Computed values

[DFT-HSE06] Y4Rh3Au (P4/mmm), point defect Lu_Y (13-fold site), 1/16 substitution: D(E) averaged from about 0.4 eV below to about 0.4 eV above EF = 0.436 states/eV per atom
[DFT-PBEsol] V2Mo13 (P-1): lowest zone-center optical phonon frequency (negative if imaginary) = 153.6 cm^-1
[DFT-HSE06] Ni3Fe3Cu2 (Cmmm): calculated E_gap = 0.00 eV
[DFT-r2SCAN] Pt10GeSi4 (P-1), point defect Ga_Si (site 2 of 2), 1/8 substitution: cell length a = 4.114 Å, b-axis lattice constant = 5.596 Å, c = 10.72 Å, average distance from the dopant site to its 8 nearest neighbors = 2.576 Å, relative change in mean atomic volume = 0.568 %
[MS2] Pb5SnS4Se2 (P-3m1), (10-10) surface, 7.3 Å film: E_vac − E_VBM = 5.06 eV
[DFT-r2SCAN] Ba3ScSn2O9 (P-3m1), Ti substituting for Sn, 1 in 6: ΔE_sub = -4.81 eV
[DFT-r2SCAN] Hf4NiGe(100) surface (I422), 9.7 Å slab: work function = 3.05 eV
[SOGGA] YZnAsO (R-3m): hole eff. mass (directional harmonic avg.) = 0.282 m0
[DFT-r2SCAN] FeCo3Ni3 (I4mm): D(E) averaged from about 0.4 eV below to about 0.4 eV above EF = 0.838 states/eV per atom, DOS spin polarization near EF = -66.43 %, max. atomic spin moment ms = 2.928 μ_B
[MS-B86bl] NbCoC2 (P4/mmm): cell volume per atom = 10.0 Å³/atom
[rSCAN] CsRbAuP (Amm2), neutral point defect V_Au, calculated in a cell of 32 atoms (remark: doubtful: the moment doesn't fit the electron count, so bands are partly filled on this k-mesh): total magnetic moment per cell = 0.774 μ_B, max. atomic spin moment ms = 0.120 μ_B
[DFT-HSE06] Ag2GeSTe2 (Cmc21), (010) surface, 3.6 Å film: γ_surf = 0.14 J/m²
[PET-OMat-S (machine-learned potential)] Ti4Ir2Co4NiPtAl4 (I-42m): cell volume per atom = 13.5 Å³/atom
[DFT-r2SCAN] LaAsS (Pnma), point defect P_S, 1/8 substitution: calculated energy of the lowest unoccupied state relative to the highest occupied state = 0.000 eV
[DFT-r2SCAN] anti-CdI2-type dititanium oxide (P-3m1): cell length a = 2.952 Å, c = 4.813 Å; vs lab value: a = 2.96 Å (anti-CdI2 type, 298 K)
[HISS] TlMnSbI6(11-20) surface (P312), 11.3 Å slab: max. atomic spin moment ms = 4.704 μ_B